DFT results

When a neutral Zn-on-Cu antisite defect (14-fold site) in Cu3ZnAl2 in #74 (24-atom supercell, referenced to the pure elements) is calculated with SevenNet-l3i5 (machine-learned potential) (remark: doubtful: it relaxed to a cell whose proportions differ from the given one's by over 8%), the formation enthalpy is 0.2 eV.

We ran r²SCAN on a neutral Ta-on-Cu antisite defect in Ta4CuGa in #124 (24-atom supercell, referenced to the pure elements) and found that its formation enthalpy is 1.7 eV.

We ran r2SCAN+SOC on the (100) face of Hf2In5 in #127 (t_film = 5.1 Å) and found that its surface energy σ is 1.1 J m-2.

We ran DFT-LDA on Pd7CuP2 in I4/mmm (remark: doubtful) and found that its average DOS within approximately ±0.2 eV of the Fermi level is 0.492 states/eV per atom.

We ran HSE on a neutral O self-interstitial in BaAu2O2 in #141 (30-site supercell) and found that its largest displacement of a host atom is 0.979 Å.

We ran optB88-vdW on the (010) face of La3Ni3Ge2 in #63 (t_film = 10.3 Å) and found that its average DOS within approximately ±0.2 eV of the Fermi level is 0.730 states/eV per atom.

We ran SevenNet-l3i5 (machine-learned potential) on ScZrNi2 in #225 and found that its formation energy per atom is -0.5 eV per atom.

When Cu substituting for Co in Co2AlSi2 in P-3m1 (1 in 12) is calculated with HSE, the average DOS within approximately ±0.4 eV of the Fermi level is 0.191 states/eV per atom.

When Ge-site Zn in ordered V3Sn0.5Ge0.5 in #200 (1 out of 4) is calculated with AM05 (remark: doubtful: it includes the strain energy of another functional's geometry), the substitution energy is 2.0 eV.

When a (110)-oriented slab of Sr3MgIn2 (with a thickness of about 9 Å) is calculated with HSE, the computed bandgap is 0.0 eV.

When the (100) face of Ag2Ga2SSe3 in #5 (t_film = 5.4 Å) is calculated with HSE, the computed bandgap is 2.5 eV.

When a neutral Hf-on-Pt antisite defect (site 2 of 4) in HfPt9Sn2 in #123 (24-atom supercell, referenced to the pure elements) is calculated with SevenNet-0 (machine-learned potential), the formation enthalpy is -1.7 eV.